Computed values

crystal  case  theory  remark  result
W(110) (clean surface)  reaction MoO2Cl2 → MoO2Cl* + Cl* at a full inhibitor layer of butylphosphonic acid (bound by BuPO3H2 → PC4H10O3* + ½ H2; 5.4 per nm²), surface cell area 1.48 nm², p = 10 Pa  transition-state theory on optB88-vdW//r2SCAN+rVV10  not checked against measurements; an inhibitor lifts off the surface, over an unknown barrier; from a constrained structure, not a true saddle; includes a rearrangement of the surface; the adsorbed precursor is ionized, so this holds only at about one per cell; the inhibitors move aside, over an unknown barrier; the top may be a constrained point on the way into the layer; with estimated vibrations  log k (base 10, k in s⁻¹) for the surface reaction from the adsorbed state at 400 °C 0.6
Si(100)-(2×1), with one Cl on each dimer atom  reaction Cl* + Si2H6 → SiH3* + SiH3Cl, 1.18 nm² cell, gas at 10 Pa  transition-state theory on rev-vdW-DF2//r2SCAN+rVV10  this method missed its lab check on sticking probabilities; a higher saddle may lie on the way; a lower, reacted state exists; the saddle covers only part of the step; with estimated vibrations  log k (base 10, k in s⁻¹) for the surface reaction from the adsorbed state at 250 °C -10.5
amorphous SiO₂ with 4.1×10¹⁴ OH/cm²  reaction O-[C3H9Si]* + AlEt3 → O-AlEt2* + [C3H9Si]Et (AlEt3 = triethylaluminium) at a full inhibitor layer of (dimethylamino)trimethylsilane (bound by SiMe3(NMe2) + H* → SiC3H9* + C2H7N; 2.8 per nm²), less one molecule per cell,, surface cell area 1.45 nm², p = 10 Pa  transition-state theory on HSE06-D3(BJ)//r2SCAN+rVV10  not checked against measurements; one patch of a glass that a learned potential made; the slab has a lower form; with estimated vibrations  log k (base 10, k in s⁻¹) for the surface reaction from the adsorbed state at 250 °C -10.4
amorphous Al₂O₃ with 7.2×10¹⁴ OH/cm²  reaction GaMe3 → GaMe2* + Me* (GaMe3 = trimethylgallium), surface cell area 1.11 nm², p = 10 Pa  transition-state theory on rev-vdW-DF2//r2SCAN+rVV10  this method missed its lab check on sticking probabilities; includes a surface proton's move; one patch of a glass that a learned potential made; other bonds change too; the slab has a lower form; with estimated vibrations  log k (base 10, k in s⁻¹) for the surface reaction from the adsorbed state at 250 °C -1.6
β-Si₃N₄(0001) surface with OH and NH densities of 6.0 and 6.0 nm⁻², respectively  reaction O-[C3H9Si]* + MoO2Cl2 → O-MoOCl2(O[C3H9Si])* at a full inhibitor layer of (dimethylamino)trimethylsilane (bound by SiMe3(NMe2) + H* → SiC3H9* + C2H7N; 2.0 per nm²), less one molecule per cell,, surface cell area 1.50 nm², p = 10 Pa  transition-state theory on HSE06-D3(BJ)//r2SCAN+rVV10  not checked against measurements; an unconfirmed saddle; the slab has a lower form; with estimated vibrations  log k (base 10, k in s⁻¹) for the surface reaction from the adsorbed state at 400 °C -7.8
Ru(101̄0) (clean surface)  reaction SiMe3(NMe2) → SiMe3* + NMe2* (SiMe3(NMe2) = (dimethylamino)trimethylsilane), surface cell area 0.92 nm², p = 10 Pa  transition-state theory on rev-vdW-DF2//r2SCAN+rVV10  this method missed its lab check on sticking probabilities; its electronic state is in doubt; r2SCAN+rVV10's magnetism here may be an artefact; with estimated vibrations  log k (base 10, k in s⁻¹) for the surface reaction from the adsorbed state at 250 °C 3.0
Mo(110) (clean surface)  reaction MoO2Cl2 → MoO2Cl* + Cl* at a full inhibitor layer of hexafluoroacetylacetone (enol) (bound by Hhfac → C5HO2F6* + ½ H2; 2.6 per nm²), surface cell area 1.54 nm², p = 10 Pa  transition-state theory on rev-vdW-DF2//r2SCAN+rVV10  not checked against measurements; from a constrained structure, not a true saddle; the top may be a constrained point on the way into the layer; with estimated vibrations  log k (base 10, k in s⁻¹) for the surface reaction from the adsorbed state at 400 °C -4.9
clean TiN(100) surface  reaction [C4H9O3P]H* + MoCl5 → [C4H9O3P]MoCl4* + HCl at a full inhibitor layer of butylphosphonic acid (bound by BuPO3H2 → PC4H10O3* + ½ H2; 5.6 per nm²), surface cell area 1.78 nm², p = 10 Pa  transition-state theory on rev-vdW-DF2//r2SCAN+rVV10  not checked against measurements; from a constrained structure, not a true saddle; the adsorbed precursor is ionized, so this holds only at about one per cell; with estimated vibrations  log k (base 10, k in s⁻¹) for the surface reaction from the adsorbed state at 400 °C -36.6